Calculations on Cr-substituted Al(111) with 25% Cr in the first atomic layer with r²SCAN+rVV10 (remark: the added element's arrangement is assumed) yield a WF of 4.22 eV.
With PBEsol, we obtain for the (01-12) surface of cobalt metal (space group P63/mmc, hexagonal) (relaxed 1×1 slab, 16.0 Å thick, cleaved across a 0.97 Å interlayer gap) a WF of 4.62 eV. Measurements on Co (phase not stated) find a work function of 5 eV (typical literature value).